Crystal; Space group; Theory; Electronic DOS in a window of about ±0.4 eV centered on the Fermi energy [states/eV per atom]
ZrPtGe; Pnma; r²SCAN+SOC; 0.251